hexagonal TiAs (P63/mmc, #194) / r2SCAN+rVV10 / ΔHf: -1.08 eV/atom
tetragonal Ta8Ir (I4/mmm, #139) / optB86b-vdW / ΔHf: -0.20 eV/atom